Computed values

Compound	Symmetry	System	Theory	Remark	Result
MnP-type nickel germanide	-	+1% biaxial strain in the (001) plane	vdW-DF-C09	-	DOS near EF (about ±0.2 eV) 0.302 states/eV per atom; strain energy per atom 1.752 meV per atom; direction-averaged in-plane stress σip (positive for tension) 2.278 GPa
α-zirconium monosilicide	-	-3% biaxial strain in the (001) plane	DFT-PBEsol	-	DOS near EF (about ±0.2 eV) 0.289 states/eV per atom; strain energy per atom 34.33 meV per atom; direction-averaged in-plane stress σip (positive for tension) -11.19 GPa
Li2MgIn	Fm-3m	-	DFT (LDA)	-	DOS near EF (about ±0.2 eV) 0.290 states/eV per atom; avg. Fermi velocity vF 10.04 10⁵ m/s
Sr2SbVO6	No. 123	-	DFT-PBE	-	DOS near EF (about ±0.2 eV) 0.240 states/eV per atom; near-EF spin polarization 79.46 %; largest local spin magnetic moment μ_spin 1.634 μB
B1 scandium antimonide	-	+2% uniaxial strain along [001]	DFT-PBE	-	DOS near EF (about ±0.2 eV) 0.181 states/eV per atom; avg. Fermi velocity vF 6.901 10⁵ m/s
Ga2Pb	No. 164	on the lattice of Al2Pb	DFT (LDA)	-	DOS near EF (about ±0.2 eV) 0.430 states/eV per atom; avg. Fermi velocity vF 13.35 10⁵ m/s
AuCu3-type YSn3	-	-	DFT-PBEsol	doubtful	DOS near EF (about ±0.2 eV) 0.458 states/eV per atom; avg. Fermi velocity vF 7.106 10⁵ m/s
TaNb4P5	No. 12	-	revPBE	-	DOS near EF (about ±0.2 eV) 0.596 states/eV per atom
TiInO3	R3c	-	revPBE	-	DOS near EF (about ±0.2 eV) 0.576 states/eV per atom
InGaPSb	No. 31	-	PBE+D3	doubtful	DOS near EF (about ±0.2 eV) 0.035 states/eV per atom
NaZn2Al2	No. 139	+3.6% shear strain between [001] and [110]	DFT-PBE	-	DOS near EF (about ±0.2 eV) 0.365 states/eV per atom
HfWCSi	R3m	-	rSCAN	-	DOS near EF (about ±0.2 eV) 0.354 states/eV per atom; avg. Fermi velocity vF 4.072 10⁵ m/s
MgLi2	No. 227	-	rVV10	-	DOS near EF (about ±0.2 eV) 0.521 states/eV per atom
VNi3	No. 139	on the lattice of VPd3	DFT-r2SCAN	doubtful	DOS near EF (about ±0.2 eV) 1.318 states/eV per atom; avg. Fermi velocity vF 2.110 10⁵ m/s; near-EF spin polarization 69.63 %; largest local spin magnetic moment μ_spin 1.859 μB
VSnS2Se2	No. 156	-	r²SCAN+rVV10	-	DOS near EF (about ±0.2 eV) 0.365 states/eV per atom; near-EF spin polarization 73.45 %; largest local spin magnetic moment μ_spin 1.380 μB
WMoN2	No. 156	-4.5% biaxial strain in the (0001) plane	DFT-r2SCAN	-	DOS near EF (about ±0.2 eV) 0.345 states/eV per atom